Computed values

Within DFT-PBEsol, Ti2MoPt (space group Fm-3m) is found to have a volume of 15.0 Å³/atom.